Simulation summary

We ran DFT-r2SCAN on titanium at the coincidence-lattice interface of rhodium (111) with the nitrogen-terminated (111) face of TiN (solute at its lowest-energy site, one per 1.00 nm², with TiN strained -0.4% and -0.4% to fit a 16:13 surface-cell match at 13.9° rotation) (remark: an idealized interface, with no sites tried inside the TiN) and found that its shortest Ti-N distance from the solute is 2.04 Å, its shortest Ti-Rh distance from the solute is 2.59 Å, its Bader charge of the Ti solute is 1.71 e and its Voronoi volume of the Ti solute is 12.2 Å³.